DFT results

Within DFT-LDA, Rh7Tl (Fm-3m) (remark: doubtful: it includes the strain energy of another functional's geometry) is found to have an E_form of 0.12 eV per atom.